First-principles data

AlK2F6 (P-3m1) by DFT (r2SCAN) -> volume 13.7 Å³ per atom
MoCr, (110) film, about 10 Å thick, with Ti for the outermost Cr by DFT (r2SCAN) -> density of states within about 0.2 eV of the Fermi level 0.681 states/eV per atom
CaPb2Te3 (P-3m1), (10-10) surface, 11.8 Å film by HISS -> calculated band gap 1.54 eV
CaSrSi4 (I-4m2) by DFT (PBEsol) -> density of states within about 0.4 eV of the Fermi level 0.283 states/eV per atom
aluminum antimonide (Cm), (010) surface, 4.8 Å film by DFT (r2SCAN) (remark: doubtful: it includes the strain energy of another functional's geometry) -> surface energy 0.43 J/m²
Na3TeH (P63/mmc), As-for-Te substitution (As_Te), 1 in 6 by M05-2X -> net spin moment of the cell 1 μB, largest spin moment on one atom 0.404 μB
GaPd5Zr (P4/mmm), neutral Zr vacancy (V_Zr), 28-atom cell by DFT (PBEsol) -> density of states within about 0.4 eV of the Fermi level 0.542 states/eV per atom
V5Ti (Cmmm), (100) surface, 8.6 Å film by r2SCAN+D3(BJ) -> surface energy 2.99 J/m²
Al2CuAg2 (Imm2), (010) surface, 7.5 Å film by EAM (force field) -> surface energy 1.13 J/m²
FeV2 (P-3m1) by DFT-LDA (remark: doubtful: it includes the strain energy of another functional's geometry) -> formation energy -0.17 eV per atom
SnGaAg2Sr (I4mm), neutral antisite Ga on the Ag sublattice (Ga_Ag), 25-atom cell, from the pure elements by vdW-DF-C09 (remark: doubtful: it includes the strain energy of another functional's geometry) -> formation energy -0.41 eV
BiNiZr (Cmcm), ultrathin sheet, 1 layer by DFT-LDA -> work function 4.47 eV
SnW3 (Pm-3n) by vdW-DF-cx -> density of states within about 0.4 eV of the Fermi level 0.514 states/eV per atom
ScLaP2 (R-3m), (11-20) surface, 11.9 Å film by WC (remark: doubtful: it includes the strain energy of another functional's geometry) -> surface energy 1.37 J/m²
nickel aluminate (I41/amd), Mn-for-Al substitution (Mn_Al), 1 in 8 by DFT (r2SCAN) -> density of states within about 0.4 eV of the Fermi level 0.436 states/eV per atom, spin polarisation near the Fermi level -99.64 %, net spin moment of the cell 10 μB, largest spin moment on one atom 2.445 μB
HgPtCs2Br6 (I4/mmm), neutral Br vacancy (V_Br) (next to 1 Pt), 30-atom cell by DFT-LDA -> net spin moment of the cell 0.983 μB, largest spin moment on one atom 0.363 μB
Zn4Ti3Hf (P4/mmm), neutral Hf vacancy (V_Hf), 32-atom cell, from the pure elements by TPSS (remark: doubtful: it includes the strain energy of another functional's geometry) -> formation energy 2.26 eV
CdAl4As4Se (R3m) by MACE-MPA-0 (machine-learned potential) -> shear modulus (Hill average) 28.49 GPa, Young's modulus (Hill average) 75.50 GPa, elastic constant C11 118.3 GPa, elastic constant C12 52.11 GPa, elastic constant C13 44.72 GPa, elastic constant C33 128.3 GPa
Pd2Co3Fe2 (C2/m) by EAM (force field) -> volume 12.5 Å³ per atom
RuCo3Ge3Si (R3) by DFT (r2SCAN) -> lattice constant a 6.617 Å, lattice constant c 7.981 Å
PbCd3Se3Te (Pmm2), neutral Se vacancy (next to 3 Cd and 1 Pb), 32-atom cell, from the pure elements by hybrid DFT (HSE06) -> formation energy 2.74 eV
Cd2Cu9Pr (P4/mbm) by DFT (PBEsol) -> calculated band gap 0.00 eV
IrThSi3 (I4mm), neutral H interstitial (H_i), 25-atom cell by HSE12 -> density of states within about 0.4 eV of the Fermi level 0.262 states/eV per atom
MnPd5S (P4/mmm), Mg substituting for Mn, 1 in 4 by DFT (PBEsol) -> substitution energy -1.46 eV